Simulation summary

crystal & space group & system & method & remark & substitution energy [eV] \\
\hline
hexagonal In$_{7}$Sn$_{3}$ & P6$_{3}$mc, #186 & gallium substitutional on indium ($\mathrm{Ga_{In}}$) (6-fold site), substitution level 1/28 & PET-OMat-S (machine-learned potential) & - & 0.01 \\
YAu3 & Pmmn & Ga substituting for Au (site 1 of 2), 1 in 24 & hybrid DFT (HSE06) & doubtful: it includes the strain energy of another functional's geometry & 0.17 \\
monoclinic K$_{2}$PbZrSe$_{4}$ & P2/m, #10 & strontium substitutional on potassium ($\mathrm{Sr_{K}}$) (site 1 of 2), substitution level 1/8 & DFT (LDA) & doubtful: it includes the strain energy of another functional's geometry & -0.76 \\
WCr2 & Fd-3m & Ni substituting for Cr, 1 in 16 & SevenNet-0 (machine-learned potential) & - & -0.19 \\
tetragonal YFe$_{2}$Ga$_{2}$C & P4/mmm, #123 & lutetium substitutional on yttrium ($\mathrm{Lu_{Y}}$), substitution level 1/4 & OFR2 & doubtful: it includes the strain energy of another functional's geometry & 0.24 \\
orthorhombic PtSi & Pnma, #62 & zirconium substitutional on platinum ($\mathrm{Zr_{Pt}}$), substitution level 1/16 & BEEF-vdW & - & 0.61 \\
orthorhombic MgPt$_{7}$Ge$_{2}$Bi$_{2}$ & Fmmm, #69 & gallium substitutional on germanium ($\mathrm{Ga_{Ge}}$), substitution level 1/4 & MACE-MPA-0 (machine-learned potential) & - & 0.16 \\
orthorhombic RuIrCu$_{2}$Al$_{8}$ & C222, #21 & gallium substitutional on aluminum ($\mathrm{Ga_{Al}}$) (next to 11 Al, 2 Cu, 1 Ir and 1 Ru), substitution level 1/24 & PET-OMat-S (machine-learned potential) & - & 0.27 \\
trigonal TaWSe$_{2}$Te$_{2}$ & P3m1, #156 & chlorine substitutional on selenium ($\mathrm{Cl_{Se}}$) (site 2 of 4), substitution level 1/12 & r²SCAN+rVV10+SOC & doubtful: it includes the strain energy of another functional's geometry & -0.75 \\
nine-layer rhombohedral BaRuO$_{3}$ & - & nitrogen substitutional on oxygen ($\mathrm{N_{O}}$) (site 1 of 2), substitution level 1/18 & DFT-PBEsol & - & 2.27 \\
Zr6NbAu & C2/m & Ga substituting for Au, 1 in 4 & PET-MAD-S 1.6 (machine-learned potential) & - & -0.17 \\
Y2Pd3RhGe4 & C222 & In substituting for Pd (4-fold site), 1 in 9 & r²SCAN-L & doubtful: it includes the strain energy of another functional's geometry & 1.45 \\
double perovskite Ba$_{2}$ZnWO$_{6}$ & - & tantalum substitutional on tungsten ($\mathrm{Ta_{W}}$), substitution level 1/4 & WC & doubtful: it includes the strain energy of another functional's geometry & -0.28 \\
PbFCl-type YSF & - & tellurium substitutional on sulfur ($\mathrm{Te_{S}}$), substitution level 1/8 & r²SCAN+rVV10 & - & 2.54 \\
eta-UO$_{3}$ & - & selenium substitutional on oxygen ($\mathrm{Se_{O}}$) (site 1 of 3), substitution level 1/24 & DFT (r2SCAN) & doubtful: it includes the strain energy of another functional's geometry & 4.38 \\
monoclinic Mg$_{2}$Cd$_{2}$ZnS$_{5}$ & Cm, #8 & silver substitutional on zinc ($\mathrm{Ag_{Zn}}$), substitution level 1/5 & MACE-MPA-0+D3(BJ) (machine-learned potential) & - & 1.80 \\